Computed values

PBE predicts that a Cu dopant on a Ni site (Cu_Ni) in rocksalt nickel oxide (12.5% Cu) (remark: not the ground state) has an a of 4.216 Å, a mean distance between the dopant and its 6 nearest neighbours of 2.174 Å and a relative change in volume per atom of 0.185 %.
PBE predicts that CsRbCd8As6 (P2/m) has an E_form of -0.3 eV per atom.
PET-OMat-S (machine-learned potential) gives a (100)-oriented surface of LiYAlSi2 (Imm2, #44) (4.0 Å film) a specific surface energy of 0.9 J m-2.
HSE06@PBE predicts that a (001)-oriented surface of Na2Be2O3 (P21/c, #14) (7.4 Å film) has an electron affinity of 1.4 eV.